Relaxed structures from a DFT study of interstitial Pd in GaAl3P4 (P-43m)

They can include metastable forms and reference structures, such as a clean host or a free molecule. Learned potentials proposed many of the starting structures, and made any amorphous part.

A periodic cell (Al18Ga6P24Pd, charge +2), relaxed in r2SCAN:
49
Lattice="-5.4726 -5.4726 5.4726 -5.4726 5.4726 5.4726 -5.4726 0 -10.9453" pbc="T T T"
P -6.882 -1.376 -9.499
P -6.907 1.376 -6.772
Al -8.45 -2.66 -5.494
Ga -5.491 0.001 -5.465
Al -8.28 2.78 -5.445
P -9.739 -4.103 -4.072
P -6.856 -1.446 -4.091
P -9.603 1.385 -4.043
Al -2.714 0.042 -2.759
Al -11.067 -2.729 -2.703
Al -8.211 -0.001 -2.726
Al -10.979 2.738 -2.664
P -9.57 -1.412 -1.429
P -6.804 1.375 -1.416
P -4.028 -1.304 -1.332
P -9.617 4.057 -1.287
P -12.383 1.384 -1.241
Al -8.205 -2.736 -0.052
Ga -10.737 -0.035 -0.022
Ga -5.454 0.031 -0.005
Ga -0.102 -0.022 0.013
Al -8.11 2.753 -0.018
P -9.575 -4.089 1.337
P -6.825 -1.382 1.31
P -6.811 4.154 1.341
P -12.332 -1.283 1.387
Pd -12.361 1.381 1.382
P -9.413 1.382 1.369
P -4.117 1.399 1.378
Al -10.901 -2.695 2.733
Al -5.509 -2.735 2.719
Al -8.123 -0.023 2.744
Al -5.486 2.756 2.737
Al -13.884 -0.049 2.796
Al -2.783 0.032 2.762
Al -10.738 2.797 2.772
P -12.279 1.376 3.995
P -6.863 -4.075 4.11
P -9.523 -1.363 4.08
P -4.215 -1.297 4.084
P -6.844 1.399 4.12
P -4.173 4.114 4.145
Ga -10.872 -0.025 5.434
Al -8.216 -2.721 5.494
Ga -5.524 0.047 5.522
Al -8.196 2.747 5.505
P -9.583 1.393 6.848
P -6.896 -1.321 6.888
Al -8.289 -0.011 8.272

A periodic cell (Al18Ga6P24Pd, charge +2, atomic moments summing to 1.4 μB), relaxed in r2SCAN:
49
Lattice="-5.4726 -5.4726 5.4726 -5.4726 5.4726 5.4726 -5.4726 0 -10.9453" pbc="T T T"
P -6.843 -1.347 -9.543
P -6.853 1.383 -6.82
Al -8.336 -2.622 -5.569
Ga -5.48 0.025 -5.459
Al -8.251 2.75 -5.482
P -9.572 -4.103 -4.1
P -12.32 -1.351 -4.089
P -6.856 -1.376 -4.091
P -9.597 1.38 -4.094
Al -10.973 -2.732 -2.732
Al -8.223 0.031 -2.733
Al -2.718 0.04 -2.723
Al -10.96 2.743 -2.728
Al -5.372 -2.624 -2.62
P -9.537 -1.408 -1.416
P -12.357 1.379 -1.354
P -6.857 1.384 -1.363
P -4.056 -1.288 -1.298
P -9.638 4.063 -1.3
Ga -10.86 -0.097 -0.091
Al -8.217 -2.731 0.017
Ga -5.49 0.038 0.028
Al -8.206 2.746 0.018
P -9.585 -4.093 1.381
P -12.332 -1.358 1.387
P -6.865 -1.348 1.361
Pd -12.34 1.394 1.386
P -9.595 1.379 1.393
P -4.118 1.402 1.377
P -6.859 4.125 1.377
Al -5.504 -2.72 2.724
Al -2.746 0.043 2.729
Al -5.496 2.744 2.738
Al -10.93 -2.724 2.772
Al -13.784 -0.088 2.848
Al -8.222 -0.014 2.771
P -6.828 -4.077 4.125
P -9.569 -1.375 4.123
P -4.176 -1.287 4.053
P -12.303 1.374 4.104
P -6.874 1.396 4.106
P -4.13 4.099 4.103
Al -8.207 -2.73 5.492
Ga -10.914 -0.028 5.488
Ga -5.517 0.036 5.482
Al -8.199 2.754 5.503
Ga -5.483 5.448 5.455
P -9.588 1.394 6.849
Al -8.258 -0.02 8.213

A periodic cell (Al18Ga6P24Pd, charge +4), relaxed in r2SCAN:
49
Lattice="-5.4726 -5.4726 5.4726 -5.4726 5.4726 5.4726 -5.4726 0 -10.9453" pbc="T T T"
P -6.829 -1.334 -9.525
P -6.855 1.382 -6.796
Al -8.39 -2.605 -5.603
Ga -5.464 0.01 -5.463
Al -8.273 2.76 -5.49
P -9.544 -4.1 -4.091
P -6.861 -1.441 -4.086
P -12.31 -1.345 -4.082
P -9.599 1.375 -4.092
P -4.119 1.378 -4.094
Al -10.979 -2.732 -2.716
Al -8.235 0.018 -2.733
Al -2.71 0.049 -2.722
Al -10.952 2.739 -2.724
Al -5.315 -2.604 -2.586
P -9.532 -1.415 -1.421
P -6.857 1.382 -1.38
P -4.029 -1.26 -1.277
P -12.38 1.391 -1.321
P -9.648 4.049 -1.292
Ga -10.839 -0.11 -0.119
Al -8.226 -2.734 0.012
Ga -5.485 0.042 0.024
Al -8.204 2.744 0
P -6.873 -1.341 1.342
P -12.333 -1.3 1.388
Pd -12.34 1.404 1.392
P -9.619 1.385 1.395
P -4.116 1.408 1.376
P -6.871 4.13 1.365
Al -5.517 -2.714 2.714
Al -2.751 0.047 2.738
Al -5.506 2.736 2.722
Al -10.912 -2.712 2.785
Al -8.225 -0.035 2.776
Al -13.807 -0.108 2.878
P -4.209 -1.263 4.037
P -6.807 -4.072 4.139
P -9.548 -1.388 4.131
P -12.284 1.383 4.066
P -6.892 1.408 4.094
P -4.144 4.085 4.09
Ga -5.478 5.419 5.435
Al -8.194 -2.74 5.505
Ga -10.877 -0.063 5.494
Ga -5.532 0.048 5.476
Al -8.186 2.765 5.509
P -9.588 1.408 6.848
Al -8.278 -0.045 8.21

A periodic cell (Al18Ga6P24Pd), relaxed in r2SCAN:
49
Lattice="-5.4726 -5.4726 5.4726 -5.4726 5.4726 5.4726 -5.4726 0 -10.9453" pbc="T T T"
P -6.847 1.386 -6.862
Al -8.222 -2.724 -5.474
Ga -5.422 0.061 -5.537
Al -8.21 2.73 -5.469
P -9.648 -4.167 -4.173
P -6.781 -1.3 -4.17
P -9.582 1.368 -4.107
Pd -8.193 -2.751 -2.736
Al -10.947 -2.726 -2.75
Al -5.478 -2.726 -2.726
Al -13.673 -0.001 -2.727
Al -8.212 0.004 -2.739
Al -2.749 -0.002 -2.747
Al -10.943 2.732 -2.736
Al -5.478 2.732 -2.736
P -4.109 -1.363 -1.365
P -12.327 1.384 -1.366
P -6.843 1.367 -1.369
P -9.568 4.103 -1.381
P -9.643 -1.306 -1.308
Al -8.199 -2.725 0
Ga -5.472 0.007 -0.001
Al -8.213 2.732 -0.006
Ga -10.999 0.06 0.063
P -9.568 -4.088 1.365
P -12.326 -1.374 1.379
P -6.834 -1.362 1.366
P -9.573 1.386 1.389
P -4.1 1.364 1.367
P -6.853 4.077 1.388
Al -5.475 -2.734 2.736
Al -13.682 0.001 2.735
Al -8.208 -0.003 2.735
Al -2.739 -0.003 2.737
Al -5.476 2.71 2.737
P -6.854 -4.107 4.083
P -9.558 -1.393 4.098
P -4.114 -1.361 4.105
P -6.851 1.364 4.107
P -4.096 4.078 4.085
P -12.245 1.3 4.177
Ga -5.531 5.402 5.411
Al -8.197 -2.748 5.476
Ga -10.888 -0.074 5.535
Ga -5.478 0.005 5.472
Al -8.224 2.728 5.469
P -6.843 -1.362 6.836
P -6.861 4.079 6.848
P -9.567 1.367 6.86

A periodic cell (Al18Ga6P24Pd, charge +1, atomic moments summing to 0.7 μB), relaxed in r2SCAN:
49
Lattice="-5.4726 -5.4726 5.4726 -5.4726 5.4726 5.4726 -5.4726 0 -10.9453" pbc="T T T"
P -6.87 -1.366 -9.531
P -6.885 1.382 -6.802
Al -8.369 -2.658 -5.509
Ga -5.495 0.017 -5.458
Al -8.255 2.76 -5.452
P -9.682 -4.102 -4.087
P -6.856 -1.38 -4.091
P -9.603 1.384 -4.069
Al -11.024 -2.731 -2.722
Al -8.211 0.02 -2.73
Al -2.724 0.035 -2.747
Al -10.977 2.74 -2.696
P -9.559 -1.403 -1.415
P -6.825 1.38 -1.384
P -4.054 -1.31 -1.328
P -12.358 1.38 -1.315
P -9.621 4.068 -1.3
Al -8.203 -2.736 -0.019
Ga -10.809 -0.049 -0.033
Ga -5.472 0.03 0.01
Ga -0.064 -0.01 0.006
Al -8.152 2.749 0.005
P -6.837 -1.371 1.342
P -9.578 -4.088 1.357
P -12.33 -1.348 1.387
Pd -12.355 1.386 1.382
P -9.473 1.379 1.381
P -4.114 1.397 1.377
P -6.826 4.137 1.366
Al -10.925 -2.714 2.742
Al -5.5 -2.732 2.727
Al -2.761 0.031 2.746
Al -5.485 2.752 2.744
Al -13.821 -0.055 2.8
Al -8.16 -0.009 2.752
Al -10.814 2.803 2.784
P -6.858 -4.079 4.11
P -9.555 -1.358 4.096
P -4.183 -1.306 4.08
P -12.3 1.372 4.065
P -6.849 1.395 4.123
P -4.145 4.113 4.129
Al -8.219 -2.719 5.484
Ga -10.914 -0.006 5.457
Ga -5.513 0.033 5.508
Al -8.207 2.746 5.502
P -9.587 1.387 6.85
P -6.881 -1.338 6.869
Al -8.26 0.001 8.246

A periodic cell (Al18Ga6P24Pd, charge +3, atomic moments summing to 0.7 μB), relaxed in r2SCAN:
49
Lattice="-5.4726 -5.4726 5.4726 -5.4726 5.4726 5.4726 -5.4726 0 -10.9453" pbc="T T T"
P -6.852 -1.357 -9.516
P -6.872 1.379 -6.797
Al -8.405 -2.611 -5.55
Ga -5.477 0.019 -5.464
Al -8.273 2.756 -5.474
P -9.617 -4.101 -4.087
P -6.856 -1.413 -4.092
P -12.334 -1.333 -4.07
P -9.606 1.381 -4.073
Al -11.01 -2.729 -2.714
Al -8.222 0.023 -2.731
Al -2.71 0.048 -2.732
Al -10.962 2.741 -2.692
Al -5.307 -2.617 -2.641
P -9.544 -1.411 -1.431
P -6.839 1.379 -1.385
P -4.032 -1.278 -1.3
P -12.382 1.39 -1.276
P -9.635 4.058 -1.286
Ga -10.806 -0.103 -0.068
Al -8.215 -2.734 -0.021
Ga -5.474 0.042 0.015
Al -8.171 2.748 -0.003
P -6.852 -1.359 1.329
P -9.577 -4.091 1.361
P -12.333 -1.325 1.388
Pd -12.342 1.393 1.384
P -9.547 1.382 1.383
P -4.116 1.404 1.377
P -6.85 4.138 1.358
Al -5.513 -2.721 2.72
Al -2.76 0.043 2.743
Al -5.496 2.745 2.729
Al -10.911 -2.718 2.764
Al -13.83 -0.096 2.832
Al -8.191 -0.031 2.76
P -12.28 1.379 4.027
P -6.827 -4.073 4.132
P -9.543 -1.382 4.107
P -4.207 -1.274 4.055
P -6.876 1.404 4.101
P -4.153 4.093 4.117
Al -8.205 -2.731 5.501
Ga -10.878 -0.051 5.47
Ga -5.531 0.047 5.492
Al -8.193 2.756 5.506
Ga -5.51 5.431 5.462
P -9.587 1.4 6.849
Al -8.284 -0.031 8.241

A periodic cell (Al18Ga6P24Pd, charge +1, atomic moments summing to 0.6 μB), relaxed in r2SCAN with forces of up to 0.16 eV/Å left:
49
Lattice="-5.4726 -5.4726 5.4726 -5.4726 5.4726 5.4726 -5.4726 0 -10.9453" pbc="T T T"
P -6.809 1.363 -6.827
Al -8.199 -2.73 -5.481
Ga -5.438 -0.028 -5.458
Al -8.179 2.757 -5.441
P -9.566 -4.093 -4.114
P -6.838 -1.367 -4.111
P -12.216 -1.297 -4.149
P -9.574 1.38 -4.121
Al -8.207 0.006 -2.761
Al -2.735 0.021 -2.753
Al -10.9 -2.714 -2.734
Al -10.939 2.744 -2.748
P -6.846 -4.086 -1.386
P -4.087 -1.375 -1.407
P -9.557 -1.348 -1.372
P -12.298 1.38 -1.37
P -6.85 1.394 -1.402
P -9.565 4.105 -1.39
P -15.07 -1.296 -1.276
Ga -5.557 -0.081 -0.117
Al -8.213 -2.735 -0.013
Ga -10.927 0.01 -0.012
Al -8.207 2.747 -0.015
Ga -0.076 0.064 0.054
P -4.159 1.301 1.294
P -9.569 1.383 1.348
P -6.846 4.135 1.341
P -9.573 -4.093 1.361
P -6.849 -1.369 1.367
P -1.378 -1.372 1.368
P -12.291 -1.342 1.367
Al -10.932 -2.721 2.719
Al -5.465 -2.726 2.721
Al -13.675 0.009 2.727
Al -8.207 0.022 2.713
Al -2.737 -0.009 2.72
Al -10.946 2.73 2.712
Al -5.519 2.739 2.673
P -6.849 -4.08 4.088
P -4.083 -1.375 4.078
P -9.58 -1.336 4.083
P -6.846 1.396 4.085
Al -8.236 -2.717 5.418
Ga -10.953 0.022 5.443
Ga -5.398 0.062 5.372
Al -8.213 2.749 5.465
P -9.589 1.385 6.814
Pd -8.351 -2.589 8.075
Al -8.203 0.065 8.176

A periodic cell (Al18Ga6P24Pd, charge +1, atomic moments summing to 0.6 μB), relaxed in r2SCAN with forces of up to 0.17 eV/Å left:
49
Lattice="-5.4726 -5.4726 5.4726 -5.4726 5.4726 5.4726 -5.4726 0 -10.9453" pbc="T T T"
P -6.831 1.363 -6.872
Al -8.23 -2.817 -5.473
Ga -5.419 -0.03 -5.466
Al -8.217 2.746 -5.484
Pd -8.322 -0.18 -5.399
P -9.594 -4.153 -4.107
P -9.622 1.415 -4.068
P -4.1 1.351 -4.096
P -6.762 -1.439 -4.043
Al -10.931 -2.755 -2.769
Al -8.205 -0.051 -2.698
Al -2.757 -0.053 -2.745
Al -11.009 2.742 -2.696
Al -5.481 2.703 -2.741
P -9.59 -1.412 -1.373
P -4.122 -1.41 -1.372
P -12.33 1.326 -1.366
P -6.846 1.345 -1.371
P -9.579 4.063 -1.375
Al -8.216 -2.775 -0.014
Ga -10.952 -0.042 -0.003
Ga -5.483 -0.039 -0.008
Al -8.22 2.696 -0.001
P -12.314 -1.398 1.367
P -6.847 -1.41 1.357
P -9.568 1.311 1.357
P -4.127 1.347 1.354
P -6.86 4.064 1.364
Al -5.541 -2.873 2.666
Al -8.212 -0.056 2.729
Al -13.689 -0.042 2.727
Al -2.765 -0.03 2.691
Al -5.488 2.706 2.721
Al -10.906 2.609 2.782
P -4.187 -1.452 4
P -6.872 -4.163 4.104
P -9.582 -1.414 4.091
P -12.331 1.305 4.115
P -6.864 1.349 4.084
P -4.124 4.074 4.086
Ga -5.557 -0.062 5.434
Al -8.223 -2.775 5.461
Ga -10.953 -0.073 5.464
Al -8.227 2.698 5.471
Ga -5.486 5.427 5.463
P -6.861 -1.413 6.841
P -9.579 1.303 6.814
P -6.864 4.07 6.83
Al -8.223 -0.038 8.205

A periodic cell (Al18Ga6P24Pd), relaxed in r2SCAN with forces of up to 0.23 eV/Å left:
49
Lattice="-5.4726 -5.4726 5.4726 -5.4726 5.4726 5.4726 -5.4726 0 -10.9453" pbc="T T T"
P -6.927 1.249 -6.943
P -9.573 -1.444 -6.814
P -9.543 4.061 -6.82
Al -8.186 2.681 -5.471
Al -8.182 -2.78 -5.447
Ga -5.447 -0.09 -5.443
Ga -10.915 -0.046 -5.447
Ga -10.896 5.424 -5.434
P -9.546 -4.139 -4.066
P -12.291 -1.401 -4.08
P -6.81 -1.43 -4.059
P -9.546 1.33 -4.085
P -12.28 4.031 -4.103
P -3.985 1.278 -3.995
Al -10.944 -2.785 -2.721
Al -2.658 -0.112 -2.659
Al -13.655 -0.044 -2.71
Al -8.157 -0.016 -2.738
Al -10.918 2.689 -2.714
Al -5.419 2.7 -2.696
P -9.509 -1.373 -1.363
P -6.805 1.332 -1.353
P -4.075 -1.436 -1.326
P -12.293 1.334 -1.35
P -9.543 4.049 -1.342
Pd -11 -2.97 -0.017
Al -8.161 -2.774 0.049
Ga -10.913 0.002 0.033
Ga -5.447 -0.041 0.011
Al -8.165 2.692 0.024
P -12.31 -1.363 1.439
P -6.802 -1.4 1.399
P -9.528 1.338 1.405
P -4.082 1.316 1.373
P -6.787 4.038 1.397
Al -2.773 -0.132 2.695
Al -5.464 -2.799 2.765
Al -13.677 -0.013 2.8
Al -8.174 -0.046 2.765
Al -10.913 2.679 2.777
Al -5.425 2.675 2.766
P -9.536 -1.403 4.141
P -6.806 1.316 4.124
P -6.802 -4.166 4.154
P -12.285 1.327 4.151
Al -8.174 -2.785 5.501
Ga -10.908 -0.043 5.508
Al -8.177 2.662 5.495
P -9.55 1.324 6.877

A periodic cell (Al18Ga6P24Pd, charge +1, atomic moments summing to 0.6 μB), relaxed in r2SCAN with forces of up to 0.15 eV/Å left:
49
Lattice="-5.4726 -5.4726 5.4726 -5.4726 5.4726 5.4726 -5.4726 0 -10.9453" pbc="T T T"
P -6.872 1.37 -6.869
Al -8.231 -2.753 -5.487
Ga -5.545 -0.02 -5.509
Al -8.234 2.721 -5.483
P -9.606 -4.109 -4.119
P -6.866 -1.387 -4.117
P -9.587 1.327 -4.139
P -4.159 1.399 -4.089
Al -10.973 -2.747 -2.756
Al -11.023 2.626 -2.809
Al -8.233 -0.023 -2.748
Al -2.743 -0.013 -2.727
Al -5.537 2.748 -2.719
P -9.68 4.044 -1.461
P -6.824 -4.051 -1.424
P -9.608 -1.381 -1.389
P -4.118 -1.379 -1.385
P -12.36 1.331 -1.374
P -6.864 1.34 -1.38
Pd -8.18 5.348 -0.066
Al -8.233 -2.718 -0.013
Ga -10.97 -0.024 -0.019
Ga -5.494 -0.026 -0.012
Al -8.231 2.685 -0.023
P -9.596 1.343 1.344
P -4.107 1.332 1.343
P -12.342 -1.382 1.351
P -6.856 -1.382 1.361
P -6.794 4.037 1.432
Al -5.492 -2.746 2.728
Al -13.713 -0.017 2.693
Al -8.228 -0.019 2.715
Al -2.748 -0.031 2.723
Al -10.915 2.756 2.678
Al -5.442 2.625 2.78
P -6.854 -4.109 4.092
P -9.594 -1.388 4.08
P -4.118 -1.387 4.087
P -6.876 1.326 4.111
P -4.132 4.085 4.092
Al -8.232 -2.753 5.456
Ga -10.911 -0.037 5.482
Ga -5.496 -0.048 5.457
Al -8.23 2.722 5.451
Ga -5.493 5.455 5.458
P -6.871 -1.389 6.828
P -9.595 1.371 6.835
P -6.859 4.087 6.819
Al -8.242 -0.032 8.19

A periodic cell (Al18Ga6P24Pd, charge +1, atomic moments summing to 0.6 μB), relaxed in r2SCAN with forces of up to 0.19 eV/Å left:
49
Lattice="-5.4726 -5.4726 5.4726 -5.4726 5.4726 5.4726 -5.4726 0 -10.9453" pbc="T T T"
Pd -5.402 0.208 -7.888
P -9.566 -1.378 -6.81
P -6.998 1.482 -6.799
Al -8.141 -2.705 -5.492
Ga -10.931 -0.002 -5.454
Al -8.261 2.827 -5.35
Ga -5.357 -0.064 -5.342
P -9.517 -4.068 -4.131
P -12.309 -1.357 -4.076
P -6.831 -1.364 -4.061
P -9.572 1.36 -4.071
P -12.306 4.104 -4.094
Al -10.893 -2.662 -2.716
Al -13.664 0.013 -2.706
Al -8.19 0.023 -2.7
Al -2.714 0.004 -2.701
Al -10.926 2.712 -2.705
P -6.803 -4.078 -1.32
P -15.035 -1.353 -1.346
P -4.075 -1.362 -1.342
P -9.535 -1.35 -1.328
P -12.282 1.361 -1.341
P -6.8 1.364 -1.344
P -9.465 4.023 -1.327
Al -8.171 -2.716 0.034
Ga -10.905 0.015 0.029
Ga -5.447 -0.009 0.025
Al -8.107 2.686 0.099
P -9.538 -4.074 1.407
P -6.816 -1.356 1.401
P -12.268 -1.343 1.41
P -9.55 1.373 1.411
P -4.101 1.383 1.382
P -6.801 4.13 1.413
Al -2.778 0 2.749
Al -10.919 -2.722 2.78
Al -5.458 -2.732 2.759
Al -13.594 0.027 2.781
Al -8.18 0.001 2.774
Al -10.91 2.745 2.773
Al -5.453 2.737 2.771
P -6.843 -4.076 4.124
P -9.551 -1.357 4.137
P -6.817 1.373 4.135
Ga -5.474 -5.448 5.447
Al -8.201 -2.726 5.504
Ga -10.908 0.009 5.503
Al -8.205 2.72 5.489
P -9.557 1.376 6.878

A periodic cell (Al18Ga6P24Pd), relaxed in r2SCAN:
49
Lattice="-5.4726 -5.4726 5.4726 -5.4726 5.4726 5.4726 -5.4726 0 -10.9453" pbc="T T T"
Al -8.198 -0.008 -8.214
P -6.838 1.361 -6.842
Al -8.197 -2.739 -5.482
Ga -10.926 -0.009 -5.482
Ga -5.459 -0.009 -5.488
Al -8.194 2.737 -5.482
P -9.626 -4.05 -4.055
P -6.822 -1.378 -4.119
P -4.074 1.342 -4.121
P -9.551 1.362 -4.125
Al -8.191 -0.011 -2.757
Al -10.884 2.774 -2.795
Al -10.983 -2.697 -2.7
Al -2.716 -0.018 -2.747
Al -5.411 2.672 -2.7
P -9.552 -1.371 -1.377
P -4.085 -1.382 -1.38
P -6.833 1.34 -1.366
P -12.234 1.418 -1.44
P -9.55 4.113 -1.388
Al -8.193 -2.749 -0.013
Pd -13.664 -0.019 -0.01
Ga -10.892 0.004 -0.005
Ga -5.461 -0.03 -0.01
Ga -0.019 0.004 -0.021
Al -8.198 2.733 -0.025
P -4.09 1.342 1.346
P -6.836 4.097 1.34
P -12.228 -1.434 1.42
P -6.838 -1.381 1.361
P -9.554 1.377 1.367
Al -5.464 -2.737 2.725
Al -13.653 0.003 2.723
Al -8.205 -0.016 2.727
Al -10.931 2.736 2.726
Al -5.511 2.673 2.678
P -4.16 4.041 4.026
P -6.839 -4.096 4.083
P -9.556 -1.378 4.109
P -4.094 -1.378 4.09
P -6.844 1.341 4.101
P -12.292 1.368 4.089
Al -8.194 -2.741 5.475
Ga -10.931 -0.002 5.462
Al -8.196 2.726 5.464
P -6.839 -1.359 6.834
P -9.572 1.371 6.833
P -6.834 4.104 6.825
Al -8.206 0.006 8.196

A periodic cell (Al18Ga6P24Pd, charge +1, atomic moments summing to 0.6 μB), relaxed in r2SCAN with forces of up to 0.19 eV/Å left:
49
Lattice="-5.4726 -5.4726 5.4726 -5.4726 5.4726 5.4726 -5.4726 0 -10.9453" pbc="T T T"
P -6.842 1.379 -6.852
Al -8.229 -2.732 -5.493
Ga -5.415 0.057 -5.531
Al -8.21 2.729 -5.472
P -9.647 -4.156 -4.169
P -6.799 -1.295 -4.157
P -9.587 1.376 -4.112
Al -10.969 -2.732 -2.752
Pd -8.199 -2.768 -2.734
Al -13.68 0.001 -2.73
Al -8.211 0.035 -2.737
Al -2.743 0.001 -2.744
Al -10.946 2.73 -2.739
Al -5.474 2.73 -2.735
P -4.107 -1.352 -1.365
P -12.329 1.385 -1.37
P -6.834 1.376 -1.363
P -9.575 4.095 -1.376
P -9.627 -1.296 -1.321
Al -8.192 -2.732 0.019
Ga -5.466 0.011 0.004
Al -8.211 2.73 -0.005
Ga -11.008 0.058 0.057
P -9.566 -4.089 1.368
P -12.32 -1.379 1.374
P -6.831 -1.352 1.368
P -9.578 1.381 1.378
P -4.099 1.37 1.367
P -6.858 4.081 1.387
Al -5.475 -2.736 2.736
Al -13.683 -0.033 2.737
Al -8.21 0.004 2.733
Al -2.737 0.003 2.737
Al -10.926 2.74 2.75
Al -5.476 2.71 2.736
P -6.842 -4.104 4.094
P -9.55 -1.393 4.091
P -4.118 -1.352 4.103
P -6.852 1.37 4.108
P -4.092 4.081 4.084
P -12.247 1.313 4.172
Ga -5.543 5.371 5.407
Al -8.193 -2.751 5.481
Ga -10.874 -0.104 5.54
Ga -5.482 0.01 5.468
Al -8.228 2.726 5.464
P -6.844 -1.352 6.836
P -9.58 1.37 6.849
P -6.869 4.08 6.853

A periodic cell (Al36Ga12P48Pd, charge +2, atomic moments summing to 1.3 μB), relaxed in r2SCAN:
97
Lattice="5.4726 10.9453 5.4726 5.4726 5.4726 -10.9453 -5.4726 10.9453 -5.4726" pbc="T T T"
Al 2.636 16.317 -13.577
P 4.093 12.322 -12.32
P 1.308 14.988 -12.249
Ga 5.451 10.967 -10.934
Al 2.742 13.661 -10.915
Ga -0.02 16.426 -10.917
Al 2.717 19.172 -10.944
Ga 5.459 21.913 -10.92
P 4.108 9.562 -9.585
P 1.361 12.299 -9.567
P -1.379 15.033 -9.575
P 4.108 15.046 -9.575
P 1.375 17.788 -9.579
P 6.843 17.784 -9.573
P 4.106 20.513 -9.58
Al 5.477 8.225 -8.192
Al 8.189 10.929 -8.187
Al 2.763 10.953 -8.227
Al 0.015 13.696 -8.209
Al 5.485 13.682 -8.205
Al 2.752 16.43 -8.214
Al 5.473 19.15 -8.206
Al 0.005 19.153 -8.2
Al 2.73 21.876 -8.208
Al 8.204 21.882 -8.205
Al 5.446 24.599 -8.214
P 4.11 6.828 -6.854
P 1.432 9.512 -6.898
P 1.386 15.05 -6.86
P 6.828 9.58 -6.828
P -1.375 12.307 -6.843
P 4.099 12.319 -6.839
P 6.843 15.044 -6.838
P 4.106 17.788 -6.841
P 1.368 20.515 -6.838
P 6.84 20.517 -6.841
P 4.093 23.244 -6.841
Ga 0.115 10.842 -5.576
Al -2.837 13.775 -5.575
Ga 0.005 5.472 -5.478
Al 2.771 8.186 -5.46
Ga 5.471 10.963 -5.462
Al 2.743 13.703 -5.488
Al 8.206 13.671 -5.478
Ga 0.033 16.409 -5.503
Ga 5.474 16.414 -5.479
Al 2.732 19.146 -5.476
Al 8.204 19.144 -5.48
Ga 5.467 21.881 -5.477
P 1.366 6.85 -4.106
P -1.37 9.587 -4.097
P 4.111 9.578 -4.102
P -4.095 12.3 -4.104
Pd -1.383 12.331 -4.095
P 1.377 12.315 -4.09
P 6.847 12.312 -4.097
P -1.363 15.031 -4.108
P 4.108 15.042 -4.102
P 9.58 15.042 -4.107
P 1.368 17.774 -4.105
P 6.848 17.774 -4.11
P 4.103 20.517 -4.102
Al 2.744 5.483 -2.756
Al 5.463 19.124 -2.765
Al 0.021 8.211 -2.712
Al 2.751 10.921 -2.71
Al 5.48 13.678 -2.736
Al 2.76 16.432 -2.747
Al 8.207 16.404 -2.743
Al -0.01 19.132 -2.749
Al 2.71 21.862 -2.746
Al 0.105 13.777 -2.634
P 1.304 4.152 -1.427
P 4.104 6.826 -1.369
P 1.386 9.562 -1.354
P -1.363 12.308 -1.378
P 4.108 12.315 -1.371
P 6.841 15.048 -1.368
P -1.373 17.776 -1.378
P 4.107 17.798 -1.363
P 1.356 20.504 -1.382
P 1.429 15.105 -1.305
Al 2.751 8.191 0.013
Ga 0.028 10.919 0.01
Ga 5.469 10.932 0
Al 2.762 13.666 0.025
Al 8.201 13.67 -0.008
Al 2.715 19.153 -0.017
P 1.375 6.827 1.373
P 4.107 9.564 1.368
P 6.841 12.308 1.368
P 4.106 15.063 1.366
P 1.378 17.796 1.379
Al 2.736 10.924 2.73
Al 5.444 13.663 2.706
P 4.098 12.308 4.097
Ga 5.461 10.916 5.441

A periodic cell (Al36Ga12P48Pd), relaxed in r2SCAN:
97
Lattice="5.4726 10.9453 5.4726 5.4726 5.4726 -10.9453 -5.4726 10.9453 -5.4726" pbc="T T T"
Al 0.004 13.692 -13.679
P 1.366 15.062 -12.311
Al 2.739 8.217 -10.942
Ga 0.005 10.958 -10.947
Al 2.736 13.693 -10.948
Ga -0.006 16.421 -10.941
Al 2.734 19.157 -10.937
P 4.111 9.586 -9.58
P 1.374 12.324 -9.577
P 4.112 15.035 -9.563
P -1.374 15.053 -9.574
P 1.365 17.79 -9.577
P 4.106 20.531 -9.583
Al 2.738 5.478 -8.21
Al 0.001 8.214 -8.21
Al 5.463 8.212 -8.203
Al 2.738 10.947 -8.214
Al -2.736 10.951 -8.208
Al 0.001 13.688 -8.212
Al 5.475 13.673 -8.197
Al 2.749 16.427 -8.222
Al 5.473 19.164 -8.211
Al 2.74 21.891 -8.207
P 1.381 15.061 -6.863
P 4.097 6.844 -6.836
P 1.373 9.58 -6.848
P 6.781 9.649 -6.783
P -1.363 12.317 -6.848
P 4.082 12.331 -6.84
P 6.842 15.051 -6.841
P 4.103 17.798 -6.847
P 1.37 20.527 -6.842
P 6.842 20.527 -6.841
P 4.103 23.269 -6.847
Al 2.737 2.742 -5.472
Ga -0.001 5.485 -5.469
Al -2.733 8.22 -5.469
Al 2.734 8.216 -5.472
Ga 0.005 10.947 -5.479
Al -2.729 13.686 -5.483
Al 2.724 13.698 -5.469
Al 8.196 13.672 -5.473
Ga 5.472 16.424 -5.474
Ga 0.056 16.477 -5.531
Al 2.751 19.173 -5.472
Ga 5.416 11.002 -5.42
P -4.169 12.269 -4.169
P -1.307 15.125 -4.168
P 1.369 6.851 -4.1
P -1.366 9.592 -4.106
P 4.084 9.589 -4.093
P 1.369 12.317 -4.108
P 6.838 12.327 -4.082
P 9.56 15.037 -4.107
P 4.105 15.054 -4.104
P 1.392 17.8 -4.108
P 6.843 17.793 -4.105
P 4.113 20.538 -4.103
Al 0.004 2.744 -2.735
Al -2.735 5.476 -2.736
Al 2.733 5.474 -2.736
Al -0.002 8.221 -2.739
Al 5.477 8.226 -2.749
Al -2.735 10.95 -2.734
Al 2.724 10.954 -2.725
Pd -2.72 13.678 -2.736
Al 0.007 13.686 -2.74
Al 5.473 13.699 -2.723
Al 2.738 16.418 -2.734
Al 0 19.144 -2.75
P 1.366 4.113 -1.363
P -1.376 6.857 -1.377
P 4.106 6.859 -1.392
P 1.384 9.562 -1.363
P 4.1 12.324 -1.37
P 1.363 15.058 -1.367
P 6.843 15.064 -1.361
P -1.367 17.793 -1.367
P 4.099 17.796 -1.371
P 1.367 20.509 -1.387
P -1.3 12.262 -1.299
Ga -0.007 5.486 -0.008
Al 2.749 8.199 0.002
Ga 5.472 10.951 -0.001
Al 2.735 13.69 -0.001
Ga 0.006 16.429 0.005
Ga 0.058 10.892 0.057
P 1.367 6.847 1.366
P 4.104 9.578 1.368
P 1.383 12.324 1.382
P 6.841 12.32 1.37
P 4.105 15.054 1.368
P 1.375 17.799 1.374
Al 2.738 5.488 2.735
Al 2.737 10.943 2.737
P 4.092 12.323 4.091
Ga 5.423 10.897 5.421
